| formula | space group | system | functional | remark | result |
|---|---|---|---|---|---|
| SrRu₂GeAs | #107 | Au at the Ru position (Au_Ru), 1 in 10 | r2SCAN+rVV10 | - | density of states within about 0.4 eV of the Fermi level 0.367 states/eV per atom |
| Sn₆Ge₅Si | #156 | Ga at the Sn position (Ga_Sn) (site 4 of 6), 1 in 24 | BEEF-vdW | doubtful: the average over energy may be far from the value at the Fermi level itself, and can even change the other way | density of states within about 0.4 eV of the Fermi level 0.147 states/eV per atom |
| Sr₂Pt₃NiAl₄ | #115 | neutral Al vacancy (V_Al) (site 2 of 3), 30-atom cell | HSE06 hybrid DFT | - | density of states within about 0.4 eV of the Fermi level 0.391 states/eV per atom |
| ZrN | P-62m | - | HSE06 hybrid DFT | - | density of states within about 0.4 eV of the Fermi level 0.450 states/eV per atom |
| Ca₂Pd₃Ga | #166 | - | DFT (PBEsol) | - | density of states within about 0.4 eV of the Fermi level 0.389 states/eV per atom |
| MgYRh₂Si₂ | #12 | - | r2SCAN meta-GGA | - | density of states within about 0.4 eV of the Fermi level 0.413 states/eV per atom |
| Y4As3Te | P63/mmc | I substituting for Te, 1 in 6 | DFT-LDA | - | density of states within about 0.4 eV of the Fermi level 0.296 states/eV per atom |
| CaIrGa₆ | #123 | - | LAK | - | density of states within about 0.4 eV of the Fermi level 0.303 states/eV per atom |
| Co₂AgCu₂ | #160 | Ni at the Cu position (Ni_Cu) (next to 6 Co and 6 Cu), 1 in 14 | DFT (PBEsol) | - | density of states within about 0.4 eV of the Fermi level 0.937 states/eV per atom; spin polarisation near the Fermi level -66.29 %; net spin moment of the cell 23.19 μB; largest spin moment on one atom 1.697 μB |
| Mo₃VS₆Se₂ | #6 | - | TPSS | - | density of states within about 0.4 eV of the Fermi level 0.323 states/eV per atom |
| Sc₅Ge₃ | #193 | - | HSE12s | - | density of states within about 0.4 eV of the Fermi level 0.444 states/eV per atom |
| Zr₆AlTe₂ | #157 | neutral Zr antisite on the Te site (Zr_Te), 27-atom cell | r2SCAN meta-GGA | - | density of states within about 0.4 eV of the Fermi level 0.711 states/eV per atom |
| TiV3N | P4/mmm | - | HISS | - | density of states within about 0.4 eV of the Fermi level 0.387 states/eV per atom |
| RhPO₅ | #15 | neutral O vacancy (V_O) (site 1 of 3), 28-atom cell | BEEF-vdW | - | density of states within about 0.4 eV of the Fermi level 0.469 states/eV per atom; spin polarisation near the Fermi level -16.96 %; net spin moment of the cell 3.501 μB; largest spin moment on one atom 0.702 μB |
| Y₂Mg₃Si₂ | #2 | - | r2SCAN meta-GGA | - | density of states within about 0.4 eV of the Fermi level 0.447 states/eV per atom |
| FePt₂Ni | #123 | In at the Fe position (In_Fe), 1 in 8 | HSE03 | - | density of states within about 0.4 eV of the Fermi level 0.291 states/eV per atom; spin polarisation near the Fermi level -32.07 %; net spin moment of the cell 38.93 μB; largest spin moment on one atom 3.716 μB |
| Mg₃Y₂Cu | #166 | Sc at the Y position (Sc_Y), 1 in 8 | DFT (PBEsol) | - | density of states within about 0.4 eV of the Fermi level 0.983 states/eV per atom |
| Pt₈Cu | #139 | - | r2SCAN meta-GGA | - | density of states within about 0.4 eV of the Fermi level 1.210 states/eV per atom |
| Ge₂Si₃C₃ | #38 | neutral Si vacancy (V_Si) (3-fold site), 32-atom cell | DFT (PBEsol) | - | density of states within about 0.4 eV of the Fermi level 0.118 states/eV per atom |
| AmCl₃ (americium trichloride) | #176 | - | DFT (PBEsol) | doubtful | density of states within about 0.4 eV of the Fermi level 1.626 states/eV per atom; spin polarisation near the Fermi level 100 % |
| AgCuSnTe3 | P21/m | - | r2SCAN+rVV10 | - | density of states within about 0.4 eV of the Fermi level 0.477 states/eV per atom |
| Ba₆AgN | #148 | neutral Ag vacancy (V_Ag), 32-atom cell | r2SCAN+SOC | - | density of states within about 0.4 eV of the Fermi level 1.130 states/eV per atom |
| Ni₂Ge (dinickel germanide) | #194 | - | r2SCAN-L | - | density of states within about 0.4 eV of the Fermi level 0.576 states/eV per atom |
| Ca4MgGa3 | P4/mmm | neutral Ga vacancy (site 3 of 3), 32-atom cell | TM | - | density of states within about 0.4 eV of the Fermi level 0.544 states/eV per atom |
| Sc6AlGaO2 | Fmmm | - | HSE06 hybrid DFT | - | density of states within about 0.4 eV of the Fermi level 0.401 states/eV per atom; highest zone-centre vibration of the computed cell 528.0 cm⁻¹; energy of mixing from Sc3GaO and Sc3AlO in the Pmmm structure 1.686 meV/atom |
| ScCuB | #63 | neutral B vacancy (V_B), 30-atom cell | MS-B86bl | - | density of states within about 0.4 eV of the Fermi level 0.389 states/eV per atom |
| ZrPS | #12 | Br at the S position (Br_S), 1 in 10 | r2SCAN meta-GGA | - | density of states within about 0.4 eV of the Fermi level 0.143 states/eV per atom |
| ZrSnS3Te | P3m1 | - | r2SCAN+D3(BJ) | - | density of states within about 0.4 eV of the Fermi level 0.131 states/eV per atom |
| Ti₂NbSn | #225 | neutral Ti antisite on the Sn site (Ti_Sn), 32-atom cell | WC | - | density of states within about 0.4 eV of the Fermi level 0.995 states/eV per atom |
| LuPt₂Si₂ | #129 | Hf at the Lu position (Hf_Lu), 1 in 8 | DFT-LDA | - | density of states within about 0.4 eV of the Fermi level 0.446 states/eV per atom |
| Ca2RhPt3Si4 | C222 | - | r2SCAN meta-GGA | - | density of states within about 0.4 eV of the Fermi level 0.367 states/eV per atom |
| Ta₃W₃S₆SbTe₅ | #157 | close pair | HSE06+D3(BJ) | - | density of states within about 0.4 eV of the Fermi level 0.378 states/eV per atom |